Calculated properties

| formula | case | theory | remark | result |
|---|---|---|---|---|
| Ru(101̄0) at a terrace loading of 1.1 Br/nm² | etch step *RuBr + *Br → RuBr2(g) (the Ru is an adatom, and takes Br from the terrace), periodic surface cell, 0.92 nm² in area | RPBE//r²SCAN+rVV10 | not checked against measurements; a structure isn't fully relaxed; its electronic state is in doubt; r2SCAN+rVV10's magnetism here may be an artefact | reaction energy excluding product desorption 0.03 eV |
| m-ZrO₂ | (Sr(Zr)–Hᵢ) defect complex, q = -1 | r2SCAN meta-GGA | - | Bader charge on a single Zr atom at 4.4 Å from the defect centre 2.65 e |